Calculated properties

With r2SCAN, static, by perturbation theory, we obtain for C4H7AsO2S2 in Fdd2 a largest zero-frequency second-harmonic coefficient d for co-polarized fields of 2.33 pm/V and a static Kurtz–Perry effective NLO coefficient d<sub>KP</sub> of 1.69 pm/V.

With r2SCAN, static, by perturbation theory, we obtain for monoclinic Sb<sub>4</sub>S<sub>5</sub> in P2<sub>1</sub>, monoclinic a largest zero-frequency second-harmonic coefficient d for co-polarized fields of 51.78 pm/V and a static Kurtz–Perry effective NLO coefficient d<sub>KP</sub> of 31.95 pm/V.

With r2SCAN, static, by perturbation theory, we obtain for orthorhombic Au<sub>2</sub>O(SeO<sub>3</sub>)<sub>2</sub> in Pba2, orthorhombic a largest zero-frequency second-harmonic coefficient d for co-polarized fields of 4.65 pm/V and a static Kurtz–Perry effective NLO coefficient d<sub>KP</sub> of 3.70 pm/V.

With r2SCAN, static, by perturbation theory, we obtain for tetragonal AgHg<sub>2</sub>AlS<sub>4</sub> in I-4, tetragonal a largest zero-frequency second-harmonic coefficient d for co-polarized fields of 39.15 pm/V and a static Kurtz–Perry effective NLO coefficient d<sub>KP</sub> of 28.65 pm/V.

Calculations on orthorhombic TlMgAsO<sub>4</sub>·6H<sub>2</sub>O in Pmn2<sub>1</sub>, orthorhombic with r2SCAN, static, by perturbation theory yield a largest zero-frequency second-harmonic coefficient d for co-polarized fields of 2.04 pm/V and a static Kurtz–Perry effective NLO coefficient d<sub>KP</sub> of 1.10 pm/V.